Calculated properties

formula, system, method, remark, result
AlN, "C_N-H_i, charge -1, spin 1/2, about Cs symmetry, nucleus: Al with 4 N at 1.90 to 1.93 Å and 1 H at 2.10 Å, 2.1 Å from the atom with the most spin, mean of 2 alike", HSE, this charge is never the stable one, aluminum-27 nuclear quadrupole coupling eQV_zz/h 2.62 MHz; EFG asymmetry parameter η 0.83; Voronoi spin population of the atom 0.017 electrons; s-orbital spin population in the atom's PAW sphere -0.001 electrons; PAW-sphere p spin population of the atom 0.004 electrons; d-orbital spin population in the atom's PAW sphere 0.008 electrons
sapphire (Al2O3), "As_O, charge 0, spin 1/2, about C2 symmetry, nucleus: Al with 6 O at 1.86 to 1.97 Å, 4.72 Å from the atom with the most spin, mean of 2 alike", r2SCAN on HSE06 geometries, -, aluminum-27 nuclear quadrupole coupling eQV_zz/h 1.80 MHz; Voronoi spin population of the atom 0.006 electrons